When Ti at an interstitial site (Ti$_\text{i}$) in monoclinic hafnium oxide [P2$_1$/c] (charge -1, spin 1/2, about C1 symmetry, nucleus: Hf with 7 O at 2.10 to 2.30 Å and 1 Ti at 2.51 Å, 2.51 Å from the atom with the most spin) is calculated with DD-PBE0 on HSE06 geometries (remark: hardly checked against measurements for such a metal; the orbital term is left out, and may be large; the isotropic part lacks core polarization), the isotropic hyperfine coupling constant of ¹⁷⁷Hf is -5.47 MHz and the dipolar ¹⁷⁷Hf hyperfine coupling constant T (A∥ = a$_{iso}$ + 2T) is 3.26 MHz.